DFT results

[r2SCAN meta-GGA] monoclinic Ca3IrC4 (C2/m): bulk modulus = 74 GPa
[r2SCAN meta-GGA] hexagonal Hf (P6_3/mmc): bulk modulus = 110 GPa [measured: Hf (hcp, P63/mmc): bulk modulus 109 GPa]
[r²SCAN+rVV10] rhombohedral TaNS (R-3m): bulk modulus = 68 GPa
[r2SCAN meta-GGA] VAl28 (I-43m): bulk modulus = 86 GPa